Calculations on an isolated sheet of monoclinic HgPtCl6 (space group C2/m) (2L) with vdW-DF2 yield an E_vac − E_CBM of 5.62 eV.